According to B3LYP-D4/C-PCM with no outer waters, [Sr(C2H4NO2)(OH)(H2O)6] in water (distorted dodecahedral, singlet, ligand bound by 1 carboxyl O; ligand, in any protonation state: glycinate) has a Sr-O(carboxy) bond length of 2.608 angstrom, a Sr–O distance to the hydroxido ligand of 2.572 angstrom, a shortest Sr–O(water) distance of 2.573 angstrom and a longest Sr–O(aqua) distance of 2.745 angstrom.